First-principles data

Formula & Space group & Method & Remark & top zone-centre optical mode [cm^-1] \\
\hline
GaAl$_{4}$As$_{2}$Bi$_{3}$ & I$\bar{4}$m2 & DFT (r2SCAN) & without LO-TO splitting & 342 \\